Calculations on SiSn (Cm) with PBEsol yield a density of states at the Fermi level of 0.434 states/eV per atom. With r²SCAN+D3(BJ), we obtain for MgP₂TiSe₆ (C2) (remark: not the ground state) a density of states at the Fermi level of 0.260 states/eV per atom, a near-E_F spin polarization of 43.60 % and a max. atomic spin moment m_s of 1.191 μ_B. With LDA, we obtain for TiMoS2Se2 (P3m1) a density of states at the Fermi level of 0.211 states/eV per atom. Calculations on Al (Cmcm) with LDA yield a density of states at the Fermi level of 0.398 states/eV per atom, a Fermi velocity averaged over the Fermi surface of 12.41 10⁵ m/s and a total energy with respect to the face-centered cubic phase of 89.00 meV/atom. With rev-vdW-DF2, we obtain for WSbI (P-6m2) (using the WAsI cell parameters) a density of states at the Fermi level of 0.933 states/eV per atom. With PBE, we obtain for NbN (Fm-3m) (remark: doubtful) a density of states at the Fermi level of 0.435 states/eV per atom. With PBEsol, we obtain for Zr₃NiSi₄ (Pm) (at 7.5 GPa) a density of states at the Fermi level of 0.555 states/eV per atom. With PBEsol, we obtain for Ge2Sn3Si3 (R3m) (at 0.5 GPa) a density of states at the Fermi level of 0.037 states/eV per atom. Calculations on KLaRuO₄ (I4mm) ((001) plane strained biaxially by +4.5%) with PBEsol yield a density of states at the Fermi level of 0.864 states/eV per atom, a total energy per atom referenced to zero strain of 45.49 meV/atom and an average in-plane stress (σ_xx + σ_yy)/2 (tensile > 0) of 10.64 GPa. With PBE, we obtain for Co2GaAl (P4/mmm) a density of states at the Fermi level of 0.518 states/eV per atom and a Fermi velocity averaged over the Fermi surface of 2.564 10⁵ m/s. Calculations on rock-salt ScN (Fm-3m) with LDA yield a density of states at the Fermi level of 0.033 states/eV per atom. With vdW-DF-cx, we obtain for MoN (P63/mmc) a density of states at the Fermi level of 0.364 states/eV per atom.